According to r²SCAN+rVV10, the perovskite modification of LaGaO3 (fully relaxed, space group Pnma) (remark: not checked against measurements) has a shortest pseudocubic lattice constant of 3.883 Å, a middle pseudocubic lattice constant of 3.891 Å, a longest pseudocubic lattice constant of 3.891 Å, a V per formula unit of 58.80 Å3 and a maximum atomic offset with respect to the ideal structure of 0.39 angstrom.